[PBE] ordered CoGa0.5Al0.5, (110)-cut slab, about 8 Å thick, with Sn for the outermost Al: work function = 4.50 eV
[PBE+D3(BJ)] MoSeTe (Cm), sheet, 2 layers (remark: doubtful): ionization energy = 4.80 eV
[r²SCAN] In2AlAs3 (I-4m2), neutral Al interstitial, 30-atom cell: theoretical widest gap near the Fermi level = 0.426 eV, theoretical gap between filled and empty levels = 0.000 eV
[PET-OMat-S (machine-learned potential)] Li5 Na1 S6 (#38): highest zone-centre vibration of the computed cell = 453.6 cm⁻¹
[LAK] Mg5CdO6 (C2/m), neutral Mg vacancy (site 2 of 3), 36-atom cell: net spin moment of the cell = 2 μB, largest spin moment on one atom = 0.205 μB
[PBEsol] ordered In0.8Ga0.2As (#160), (11-20) surface plane, 8.5 Å film: electron affinity = 4.04 eV
[r²SCAN] ordered Hf0.5Zr0.5C (#123), neutral C monovacancy (next to 4 Hf and 2 Zr), 32-atom cell: mean outward shift of the defect site's first shell of neighbours = 0.085 Å, largest shift of a host atom = 0.093 Å
[PBE+D3(BJ)] Al2In2PAs2Sb (Pmm2): volume = 26.3 Å³/atom